First-principles data

r2SCAN run on FeRu2Ta in Fm-3m finished: mean Bader charge on tantalum atoms = 1.35 e, mean Bader charge on iron atoms = 0.53 e, mean Bader charge on ruthenium atoms = -0.94 e
r2SCAN run on LiCm(CN2)2 in P21/m finished: mean Bader charge on lithium atoms = 0.89 e, mean net Bader charge per curium atom = 2.13 e, mean Bader charge on carbon atoms = 1.73 e, mean Bader charge on nitrogen atoms = -1.62 e
r²SCAN+rVV10 run on Cs2KTe3 in Cmcm finished: mean Bader charge on cesium atoms = 0.76 e, mean Bader charge on potassium atoms = 0.79 e, mean Bader charge on tellurium atoms = -0.77 e
r²SCAN+rVV10 run on FrAl(NH2)4 in P4/n finished: mean Bader charge on francium atoms = 0.85 e, mean Bader charge on aluminum atoms = 2.52 e, mean Bader charge on nitrogen atoms = -1.57 e, mean Bader charge on hydrogen atoms = 0.36 e
r2SCAN run on C3Ta2Ti4Zn3 in C2/c finished: mean Bader charge on titanium atoms = 1.50 e, mean Bader charge on tantalum atoms = 1.30 e, mean Bader charge on zinc atoms = -0.79 e, mean Bader charge on carbon atoms = -2.07 e
r2SCAN run on Pt2CoAl in I4/mmm finished: mean Bader charge on platinum atoms = -1.28 e, mean Bader charge on cobalt atoms = 0.43 e, mean Bader charge on aluminum atoms = 2.14 e
r2SCAN run on Ag2O7V2 in C2/c finished: mean Bader charge on silver atoms = 1.13 e, mean Bader charge on vanadium atoms = 2.26 e, mean Bader charge on oxygen atoms = -0.97 e
r2SCAN run on RbAu4In6 in P-6m2 finished: mean Bader charge on rubidium atoms = 0.73 e, mean Bader charge on gold atoms = -0.92 e, mean Bader charge on indium atoms = 0.49 e